compound & space group & functional & states at the Fermi level [per eV per atom] \\
\hline
Y₃Ni₂Rh₇ & #166 & DFT (r2SCAN) & 0.75 \\
ZrAuZnSn & Pmmm & DFT (r2SCAN) & 0.32 \\